Q: What does DFT-r2SCAN give for tetragonal YSc4 in I4/mmm?
A: The site-projected magnetic moment of Y is 0.06 μ_B.

Task: estimate the DFT-r2SCAN result for monoclinic NiPd2 in C2/m.
Answer: site-projected magnetic moment of Ni 1.15 μ_B

Task: estimate the DFT-r2SCAN result for orthorhombic MnFeSb in Pnma.
Answer: site-projected magnetic moment of Sb -0.06 μ_B

Task: estimate the DFT-r2SCAN result for GdRuCu in Imma.
Answer: site-projected magnetic moment of Gd 7.15 μ_B and site-projected magnetic moment of Ru -0.27 μ_B

Q: What does DFT-r2SCAN give for monoclinic Rh2Pt6Zn in C2/m?
A: The site-projected magnetic moment of Rh is 0.69 μ_B.

Task: estimate the DFT-r2SCAN result for orthorhombic YV2Fe5Co5 in Imm2.
Answer: site-projected magnetic moment of Y -0.26 μ_B

Q: What does DFT-r2SCAN give for Mn4Co3Ni in P4/mmm?
A: The site-projected magnetic moment of Ni is 0.96 μ_B.

Q: What does DFT-r2SCAN give for orthorhombic AmB4O7 in Pmn21?
A: The site-projected magnetic moment of Am is 6.38 μ_B.

Task: estimate the DFT-r2SCAN result for monoclinic HgCr5Se8 in C2/m.
Answer: site-projected magnetic moment of Hg -0.10 μ_B

Task: estimate the DFT-r2SCAN result for CoNi2Ir in P2/m.
Answer: site-projected magnetic moment of Co 1.96 μ_B and site-projected magnetic moment of Ir 0.52 μ_B

Q: What does r²SCAN+U+rVV10 give for Cs2CrCl4 in Cmce?
A: The site-projected magnetic moment of Cr is 3.47 μ_B.

Q: What does DFT-r2SCAN give for CoTi4S8 in C2/m?
A: The site-projected magnetic moment of Co is 1.82 μ_B.

Q: What does DFT-r2SCAN give for monoclinic Na5AmTaP4 in Cc?
A: The site-projected magnetic moment of Am is 6.38 μ_B and the site-projected magnetic moment of Ta is 0.08 μ_B.

Q: What does DFT-r2SCAN give for monoclinic LiBa3TcO6 in C2/c?
A: The site-projected magnetic moment of Tc is 1.07 μ_B.

Q: What does DFT-r2SCAN give for tetragonal ScNbNi14 in P4/mmm?
A: The site-projected magnetic moment of Sc is -0.08 μ_B and the site-projected magnetic moment of Nb is -0.11 μ_B.

Q: What does r²SCAN+U give for rhombohedral CdPuF6 in R-3m?
A: The site-projected magnetic moment of Pu is 3.51 μ_B.

Task: estimate the DFT-r2SCAN result for C16 Zr2Fe.
Answer: site-projected magnetic moment of Zr -0.18 μ_B and site-projected magnetic moment of Fe 2.26 μ_B

Task: estimate the DFT-r2SCAN result for tetragonal Fe6GaSi in P4/mmm.
Answer: site-projected magnetic moment of Ga -0.09 μ_B and site-projected magnetic moment of Si -0.09 μ_B

Task: estimate the r²SCAN+rVV10 result for rhombohedral Cs4YNp3S8 in R-3m.
Answer: site-projected magnetic moment of Np 3.65 μ_B

Task: estimate the DFT-r2SCAN result for RbCoTaS3 in P21/m.
Answer: site-projected magnetic moment of Co 1.48 μ_B and site-projected magnetic moment of Ta -0.20 μ_B

Task: estimate the r²SCAN+rVV10 result for monoclinic CuS2BrO8 in C2/m.
Answer: site-projected magnetic moment of Cu 0.68 μ_B and site-projected magnetic moment of Br -0.15 μ_B

Task: estimate the DFT-r2SCAN result for tetragonal MnNi2Pt in P4/mmm.
Answer: site-projected magnetic moment of Mn 3.73 μ_B, site-projected magnetic moment of Ni 0.79 μ_B and site-projected magnetic moment of Pt 0.29 μ_B

Task: estimate the r²SCAN+rVV10 result for C10H12CoN2O8S2 in C2/c.
Answer: site-projected magnetic moment of Co 2.58 μ_B

Q: What does DFT-r2SCAN give for trigonal PuCm2O6 in P-3m1?
A: The site-projected magnetic moment of Pu is 2.95 μ_B and the Cm magnetic moment is 6.12 μ_B.